1. a-As2Se3, reaction As-As + HCl → As-Cl + H-As of one molecule with one As-As bond, at one 2.55 Å bond picked for a low transition state, with the attacked As bonded to 2 Se and 1 As, and the leaving As to 1 Se and 2 As at angles of 85° and 101° to the bond, at the transition state: r2SCAN+rVV10 (remark: a learned potential made the glass; the highest of 2 saddles; a higher saddle may lie on the way) Bader charge on As at the site of attack 0.67 e, leaving As Bader charge 0.46 e, Bader effective charge of the Cl atom originating from the molecule -0.53 e, Bader charge on the transferred H atom -0.19 e